Calculated properties

Q: What does GGA-PBEsol give for Pb at a substitutional site (PbGe) in alpha-Ge (charge-neutral) (remark: the host's gap nearly or wholly closes in this functional)?
A: The on-site IFC of Pb (isotropic) is 10.1 eV/Å².

Task: estimate the GGA-PBEsol result for Pb incorporated on the Al sublattice (PbAl) in wurtzite AlN (in the q = +1 charge state) (remark: from a small supercell, whose images affect the defect strongly).
Answer: on-site force constant of Pb along the softest direction 21.6 eV/Å², on-site force constant of Pb along the intermediate principal axis 23.5 eV/Å² and on-site IFC of Pb (stiffest axis) 23.5 eV/Å²

Task: estimate the r²SCAN result for Pb incorporated on the Ge sublattice (PbGe) in zinc blende Ge₀.₅Si₀.₅ [F-43m] (modeled as ordered, uncharged defect).
Answer: on-site IFC of Pb (isotropic) 11.3 eV/Å²